NaLuO2 [R-3m]; HSE06; theoretical least direct gap: 5.69 eV
Ta4AlC3 MAX phase; r2SCAN; density: 12.78 g/cm³; energy above competing phases: 4 meV/atom; cohesive energy: 7.94 eV/atom; states at Fermi level: 0.35 per eV per atom [experimental value: density = 13.28 g/cm³ (β, ceramic)]
CsC2N2I3 [Pmmn]; HSE06; theoretical least direct gap: 4.53 eV
Ba2Ac3As4 [R-3m]; r2SCAN; density: 5.85 g/cm³; energy above competing phases: 15 meV/atom; cohesive energy: 4.45 eV/atom; states at Fermi level: 0.24 per eV per atom